Computed values

1. diffusion of the pair of substitutional Cu and a vacancy on Ti sites along the Σ3 (112)[1-10] symmetric tilt grain boundary in rock-salt TiN: r²SCAN (remark: not checked against measurements) segregation energy from the same defect in bulk TiN (negative if bound) -1.74 eV